Calculated properties

| Compound | Symmetry | Case | Theory | Remark | Result |
|---|---|---|---|---|---|
| monoclinic HfO2 | P2_1/c | C–S defect pair (CO–SO) | HSE06 | C_O–S_O(+6) may not be converged; the host may rearrange around C_O(+6); C_O(+6) may not be converged; a level of C_O–S_O may be missing | binding energy Eb (C_O (q = +6) + S_O (q = 0) → (C_O–S_O) (q = +6), isolated defects minus complex) 1.70 eV |
| monoclinic ZrO2 | P2_1/c | Ti–vacancy defect pair (TiZr–VZr) | HSE06 | the host may rearrange around Ti_Zr–v_Zr(-2); Ti_Zr–v_Zr can rearrange into a lower defect; the host may rearrange around v_Zr(-2); v_Zr can rearrange into a lower defect | binding energy Eb (Ti_Zr (q = 0) + v_Zr (q = -2) → (Ti_Zr–v_Zr) (q = -2), isolated defects minus complex) 0.62 eV |